DFT results

Li3AuRe4O8F16 [Pmm2] by HSE06 -> calculated band gap with spin-orbit coupling 1.48 eV
LiMgTa4O12 [Pmmm] by r²SCAN -> calculated band gap with spin-orbit coupling 3.11 eV